When Ga3Te2S [P-3m1] (P-3m1 order with 33% unlike pairs) is calculated with WC, the density of states within about 0.4 eV of the Fermi level is 0.408 states/eV per atom.

When hexagonal copper(II) sulfide (+3.6% uniaxial strain along [0001]) is calculated with revPBE, the density of states within about 0.4 eV of the Fermi level is 0.317 states/eV per atom, the energy relative to the unstrained cell is 9.225 meV/atom and the uniaxial stress, positive in tension is 4.302 GPa.